compound  functional  bond length d(C–O) [Å]  minimum C-H distance [Å]  longest bonded C-H distance [Å]  shortest C-C distance [Å]  longest carbon-carbon bond length [Å]
gaseous cyclo[C(CHCHO)CHCHCHCH]  PBE0-D3(BJ)  1.21  1.080  1.11  1.340  1.47